Calculated properties

1. Ba5Mo4O15 (P-3m1): r2SCAN largest atom-resolved magnetic moment 0.77 μ_B, μ_0M_s 0.00 T, absolute DOS spin polarization at EF 0.00 %, energy by which FM order is favored over the best competing order -41 meV per magnetic atom
2. Pt3Ag2Au4 (P-3m1, #164), (0001) surface plane: r2SCAN+rVV10 surface energy 1.14 J m⁻²
3. GeAs (R-3m, #166): r2SCAN net spin moment 0.00 μB per atom
4. ordered Hf0.5Zr0.5NI0.5Br0.5 (P2, #3): HSE06 computed smallest direct band-gap energy Eg,dir 2.94 eV
5. LiV3Cu3 (Cmmm): r2SCAN net spin moment 0.00 μB per atom
6. NaNiV3O9 (Ama2, #40): PBEsol density 2.95 g/cm3
7. NaCa2Nd5Al4O16 (Pmm2): r2SCAN V/N 11.8 Å3/atom
8. Th2C (P-3m1), (01-12) surface: r2SCAN work function φ 2.70 eV
9. CeNi5 (P6/mmm), elements: metals: r2SCAN (remark: another defect is cheaper) formation energy E_f of the most favorable swap defect between two different elements 4.56 eV
10. YTa4C5 (I4/m, #87): r2SCAN V/N 11.8 Å3/atom
11. Mg24IrN15 (R-3): HSEsol computed E_gap 2.16 eV
12. KSrSiTe3 (P2_1/c, #14): HSE06 computed smallest direct band-gap energy Eg,dir 2.82 eV, computed electronic band gap Eg with SOC included 2.60 eV
13. Sn2P2S6 (Pc, #7): r2SCAN+rVV10 net spin moment 0.00 μB per atom
14. α-quartz-type GaAsO4 (P3121): r2SCAN formation enthalpy -1.65 eV atom⁻¹; vs measured: formation enthalpy = -240.6 kcal/mol, or -1.739 eV/atom (298 K)
15. Mg18GeSe6S13 (R-3, #148), point defect P_{S}: the study of a defect (r2SCAN+rVV10, against HSE06's band edges, with one trapped carrier's self-interaction removed) E_f(defect) at EF = (EV + EC)/2 for the most favorable chemical potentials 1.16 eV
16. MnCoAs (Pnma, #62): r2SCAN shear modulus μ 66 GPa, modulus of elasticity in tension 160 GPa